DFT results

## Na2O2 (P-62m), metal: Na, role: anode
DFT-r2SCAN results
average potential for sodium uptake down to 0.05 V: 1.68 V
specific capacity for sodium down to 0.05 V: 687 mAh/g
relative volume change upon reaction with sodium down to 0.05 V: 71 %